{"formula": "TaNbSe3", "sg": "P21/m, no. 11", "xc": "r2SCAN", "ε2 at 0.5 eV excluding the intraband (Drude) term": 28, "ε2 at 0.75 eV excluding the intraband (Drude) term": 21, "ε2 at 1 eV excluding the intraband (Drude) term": 15, "ε2 at 1.25 eV excluding the intraband (Drude) term": 11, "ε2 at 1.5 eV excluding the intraband (Drude) term": 7.8, "ε2 at 2 eV excluding the intraband (Drude) term": 8.8}
{"formula": "Hf2Ti3Bi", "sg": "Fmmm, no. 69", "xc": "r2SCAN", "maximum integrated spin magnetization within an atomic sphere [Bohr magnetons]": 0.57}
{"formula": "Y3Au2Al7", "sg": "R-3m, no. 166", "xc": "r2SCAN", "ε2 at 3 eV excluding the intraband (Drude) term": 19, "ε2 at 5 eV excluding the intraband (Drude) term": 6.8}
{"formula": "La2AsO2", "sg": "I4/mmm, no. 139", "xc": "r2SCAN", "hyperbolic bandwidth [eV]": 1.56, "interband ε2 averaged over 800–2500 nm": 0.38}